Computed values

compound, space group, theory, remark, result
BeZnSnSiAs4, I-4, PBEsol, -, hole mass (harmonic mean over directions) 0.138 m_e; shear modulus (Hill average) 41.90 GPa; Young's modulus (Hill average) 104.8 GPa; elastic constant C11 108.5 GPa; elastic constant C12 50.80 GPa; elastic constant C13 50.55 GPa
Li₅HF₄, No. 166, TASK, -, hole mass (harmonic mean over directions) 1.787 m_e
HfZnF₆, No. 225, PBEsol, doubtful, hole mass (harmonic mean over directions) 1.176 m_e
Zn₂Sn₃Mg₃O₈, No. 99, PBEsol, doubtful, hole mass (harmonic mean over directions) 2.180 m_e
ZnHgSe₂, No. 31, HSE06, doubtful, hole mass (harmonic mean over directions) 0.206 m_e
Al₅P₃Sb₂, No. 160, HLE17, -, hole mass (harmonic mean over directions) 0.330 m_e
Sn₂GeSiO₈, No. 12, LDA, -, hole mass (harmonic mean over directions) 1.364 m_e
AlNaSe₂, No. 5, PBEsol, -, hole mass (harmonic mean over directions) 1.562 m_e; shear modulus (Hill average) 3.61 GPa; Young's modulus (Hill average) 9.77 GPa; Poisson's ratio (Hill average) 0.354; longitudinal speed of sound in a polycrystal 2.605 km/s
TlK₃Br₄, No. 221, r²SCAN, -, hole mass (harmonic mean over directions) 0.404 m_e; shear modulus (Hill average) 8.08 GPa; Young's modulus (Hill average) 20.94 GPa; highest zone-centre vibration of the computed cell 121.3 cm⁻¹; energy of mixing from KBr and TlBr in the Fm-3m structure -2.340 meV/atom; Poisson's ratio (Hill average) 0.295
K2ZnSiS4, I-4, mBEEF, doubtful, hole mass (harmonic mean over directions) 4.639 m_e
MoCrCa₂O₈, No. 119, vdW-DF2, -, hole mass (harmonic mean over directions) 6.830 m_e
FrGe₂F₅, No. 139, r²SCAN, -, hole mass (harmonic mean over directions) 0.600 m_e
CaMgW2O8, I-4, TASK, doubtful, hole mass (harmonic mean over directions) 2.085 m_e
Hf₂SnSiO₈, No. 10, vdW-DF3-opt2, -, hole mass (harmonic mean over directions) 1.896 m_e
In₅P₄As, No. 119, r2SCAN+SOC, -, hole mass (harmonic mean over directions) 0.151 m_e
GaInB₂N₄, No. 121, PBEsol, -, hole mass (harmonic mean over directions) 0.466 m_e; shear modulus (Hill average) 139.2 GPa; Young's modulus (Hill average) 349.7 GPa; elastic constant C11 353.6 GPa; elastic constant C12 168.8 GPa